YSe(100)/rhombohedral BaTiO3(11-20) by r²SCAN+rVV10 (remark: this method failed a lab check: work of separation) -> work of separation 1.63 J/m²
ScPtSb(100) with a ScAl3(100) overlayer by r²SCAN+rVV10 with HSE06 band edges (remark: this method failed a lab check: a barrier's change between two metals on one substrate) -> electron barrier 0.91 eV, hole barrier -0.13 eV
InAs/In0.6875Ga0.3125As0.5625Sb0.4375 interface (substrate: GaSb(001)) by HSE06 with spin–orbit coupling -> electron barrier from the first layer into the second 0.269 eV, hole barrier from the first layer into the second -0.354 eV, computed first layer's gap 0.263 eV, computed second layer's gap 0.178 eV
HfIr3 on O-terminated diamond(001) by r²SCAN with HSE06 band edges (remark: this method failed its lab check) -> electron barrier 3.11 eV, hole barrier 2.19 eV
SiC(111)A (F-43m)/cubic GaN(111)B heterojunction, lattice match 4 by r²SCAN+rVV10 with dielectric-dependent hybrid r²SCAN band edges (remark: not checked against measurements) -> valence offset (film less substrate) 1.34 eV, conduction offset (film less substrate) 0.45 eV; vs lab value: the interface of GaN with SiC: valence band offset = 0.48 eV (in size, (0001) face, type II, capacitance-voltage); the interface of SiC with GaN: conduction band offset = 0.62 eV (in size, on 6H-SiC, type-II)
a-Zr0.9La0.1O1.42N0.35/1L WS2 by r2SCAN (remark: a learned potential made the glass; this method failed its lab check) -> insulator density 5.459 g/cm³, insulator's optical permittivity 5.147
interstitial potassium at a rough SiO2/Si(001) interface, 1.69×10¹⁴ per cm² by HSE06 (remark: a nearly equal site gives another shift; includes band bending; a lone dopant may differ; an idealized interface; this method failed its lab check) -> potential step from the dopant (rise of SiO2's bands against Si's) -3.02 eV
cubic CdSe(110) with a ZrSi2(010) overlayer by r²SCAN+rVV10 with HSE06 band edges (remark: this method failed a lab check: a barrier's change between two metals on one substrate) -> electron barrier -0.15 eV, hole barrier 1.54 eV
crystalline Hf3W electrode on a-Al2O3, with 7 O/nm² at the interface by r2SCAN (remark: a learned potential made the glass) -> work function of the parted electrode 3.654 eV, unrelaxed work of separation 2.621 J/m²
Ba2ZnSb2(110) with a ZrPtGe(001) overlayer by r²SCAN+rVV10 with HSE06 band edges (remark: this method failed a lab check: a barrier's change between two metals on one substrate) -> electron barrier 0.24 eV, hole barrier 0.38 eV
crystalline TaZr on amorphous HfO2 with 7 O/nm² between them by r2SCAN (remark: a learned potential made the glass; this method failed its lab check) -> effective work function 3.538 eV
Si(110) with a PtSi overlayer, with H segregation by r2SCAN -> interface energy 0.78 J/m²
Ag(001)–N-ended MoN(11−20) (δ-MoN type) interface by r²SCAN+rVV10 -> work of separation 1.07 J/m², work of adhesion (at most twice the metal's surface energy) 1.07 J/m², contact angle 100 degrees, spacing 1.55 Å
TbMg(110)/Ni3B(011) by r²SCAN+rVV10 -> work of separation 4.08 J/m², shortest distance across 2.45 Å, contact potential -1.14 eV
1L α-In2Se3 (tetrahedral In down)/TiSe2 interface by r²SCAN+rVV10 with HSE06 band edges (remark: this method failed a lab check: a barrier's change between two contacts, against spectra) -> electron barrier 1.283 eV, hole barrier 0.255 eV
InSb(110)/MoO3(100) heterojunction by r²SCAN+rVV10 with HSE06 band edges -> valence offset (film less substrate) 2.97 eV
Si(001) with a Rh2Si overlayer, with Be segregation by r2SCAN -> interface energy 0.30 J/m²
ZnS(001) with a ScIr overlayer by r2SCAN -> interface energy 0.11 J/m²
CaBr2(010) with a hexagonal NbN(10-10) overlayer by r²SCAN+rVV10 with HSE06 band edges (remark: this method failed a lab check: a barrier's change between two metals on one substrate) -> electron barrier 4.44 eV, hole barrier 1.44 eV
InGaO3(11-20)/RuSe2(100) heterojunction by r²SCAN+rVV10 with HSE06 band edges -> valence offset (film less substrate) -1.27 eV, conduction offset (film less substrate) 0.80 eV
Pbca HfO2(011) on Ibam SiSe2(100) by r²SCAN+rVV10 -> work of separation 0.29 J/m², shortest distance across 2.76 Å, interface dipole 0.35 eV
crystalline HfMoC2 on amorphous Al2O3 by r²SCAN with HSE06 band edges (remark: a learned potential made the glass; doubtful) -> hole barrier 4.367 eV
CoAl(110)–LaAlO3(10−10) (rhombohedral perovskite type) interface by r²SCAN+rVV10 with HSE06 band edges -> electron barrier 1.87 eV
Ag2F(01-11)/MgBr2(0001) by r²SCAN+rVV10 (remark: this method failed a lab check: work of separation) -> work of separation 0.35 J/m²